Simulation summary

clean (-111) surface of monoclinic ZrO2, ordered monolayer of the sulfonic acid C4H10O3S (R-SO3H → RSO3* + H*, R = butyl, H* on a surface anion), areal density 2.25 nm⁻², 1-molecule supercell by rev-vdW-DF2 (remark: not checked against measurements) → reaction energy per molecule (from the uncoated surface and the gas, negative if favourable) -3.22 eV, reaction energy per area (from the uncoated surface and the gas, negative if favourable) -7.3 eV/nm²